[r2SCAN+rVV10] clean Mo(110) surface, Hf atom (bonded to 2 H and 8 C, and to 3 Mo of the surface) of intact adsorbed HfCp2Me2, 0.89 nm⁻² coverage (remark: partly dissociated, with a bond stretched by over 18%; at best metastable, as a reacted form is lower): shortest Hf–H bond length = 2.10 Å, max. Hf-H bond distance = 2.15 Å, shortest Hf–C bond length = 2.47 Å, max. Hf-C bond distance = 2.57 Å, shortest Hf–Mo_surf bond distance = 2.76 Å, d_max(Hf–Mo) to the surface = 3.43 Å